Calculated properties

* gallium arsenide (GaAs) (space group F-43m), Zn_i at the As-terminated core of the 30° Shockley partial, Burgers vector 1/6⟨112⟩, line along ⟨110⟩, glide plane (111), core structure: glide set, with its core atoms paired along the line, one defect per 16.0 Å of line: r²SCAN (remark: not checked against measurements) transition level above the bulk valence band (+2/0, in the bulk) 0.55 eV